Calculated properties

Q: What does two-component LDA give for Cs₃Ca₂F₇ (I4/mmm, #139)?
A: The defect-free positron lifetime τ_bulk is 194 ps.

Task: estimate the r2SCAN, with the LDA for the positron result for Li₂₃Zr₁₂N₂₃ (R3, #146).
Answer: defect-free positron lifetime τ_bulk 178 ps

Task: estimate the r2SCAN, with the LDA for the positron result for AgNiF3 (Cmcm).
Answer: defect-free positron lifetime τ_bulk 140 ps